First-principles data

Calculations on a surface Ir atom (bonded to 9 Ir, and to Cl of the adsorbate; level with the adsorbate-free surface's top heavy atom; one of 2 alike) beside intact adsorbed BCl3 on uncovered (111) face of iridium (coverage 0.98 per nm²) with r²SCAN ΔSCF on r²SCAN+rVV10 geometries (remark: its lab check passed, but had no case like this; at best metastable, as a reacted form is lower) yield an EB(Ir 4f7/2) (EF = 0, calibrated to one experimental line) of 60.59 eV, an Ir 4f7/2 binding energy shift relative to the substrate peak of -0.22 eV, an Ir 4f7/2 core-level shift excluding final-state screening, relative to the same line of the substrate of -0.27 eV and a relaxation contribution to the Ir 4f7/2 chemical shift with respect to the substrate peak of 0.05 eV.